Q: What does binary-encounter-Bethe (BEB) theory on Hartree-Fock orbitals with an ωB97M-V threshold give for gaseous WH2F3 (name: trifluorodihydridotungsten) (remark: not checked against measurements; Hartree-Fock's electronic state may differ from DFT's)?
A: The total electron-impact ionization cross section at the peak is 7.52 Å² and the electron energy at the ionization cross section maximum is 105 eV.

Q: What does binary-encounter-Bethe (BEB) theory on Hartree-Fock orbitals with an ωB97M-V threshold give for gaseous SiCpF (name: (cyclopentadienyl)fluorosilicon) (remark: not checked against measurements)?
A: The total electron-impact ionization cross section at the peak is 14.4 Å² and the electron energy at the ionization cross section maximum is 74 eV.